SnSi4C5 (space group I-4m2) was studied in PET-MAD-S 1.6+D3(BJ) (machine-learned potential), where its elastic constant C44 equals 189.8 GPa, its Poisson's ratio (Hill average) equals 0.193, its Vickers hardness (empirical estimate) equals 22.98 GPa, its longitudinal speed of sound in a polycrystal equals 9.655 km/s, its transverse speed of sound in a polycrystal equals 5.957 km/s and its elastic Debye temperature equals 872.6 K.
Pd3Nb2Ta (space group No. 123) was studied in MACE-MPA-0 (machine-learned potential), where its elastic constant C44 equals 98.07 GPa, its Poisson's ratio (Hill average) equals 0.343, its longitudinal speed of sound in a polycrystal equals 4.998 km/s, its transverse speed of sound in a polycrystal equals 2.441 km/s and its elastic Debye temperature equals 321.7 K.
NiK2Br5 (space group No. 107) was studied in PBEsol, where its elastic constant C44 equals 4.03 GPa, its largest spin moment on one atom equals 0.651 μB, its Poisson's ratio (Hill average) equals 0.353, its longitudinal speed of sound in a polycrystal equals 2.441 km/s, its transverse speed of sound in a polycrystal equals 1.162 km/s and its elastic Debye temperature equals 124.4 K.
ZnCd2Be2Te5 (space group No. 160) was studied in PET-OMat-S+D3(BJ) (machine-learned potential), where its elastic constant C44 equals 16.81 GPa, its Poisson's ratio (Hill average) equals 0.317, its longitudinal speed of sound in a polycrystal equals 3.646 km/s, its transverse speed of sound in a polycrystal equals 1.888 km/s and its elastic Debye temperature equals 207.4 K.